Computed values

MnZnS2(11-20) surface [P3m1, trigonal], 7.7 Å thick film
functional: PBEsol
remark: not the ground state
specific surface energy: 0.49 J/m²

Au3Ag3Sn2 [P-6m2, hexagonal]
functional: PBE
remark: doubtful
DOS within ~0.4 eV of EF: 0.276 states/eV per atom

Ga3P2As [P3m1]
functional: LDA
unit-cell parameter a: 3.861 angstrom
lattice constant c: 9.460 angstrom
ρ_calc: 4.704 g/cc
avg. NN distance rNN: 2.347 angstrom
minimum distance between any two atoms: 2.332 angstrom

β-SrSi2 [I41/amd], (110) surface, 6.2 Å film
functional: PBE+D3
remark: doubtful: it includes the strain energy of another functional's geometry
specific surface energy: 0.85 J/m²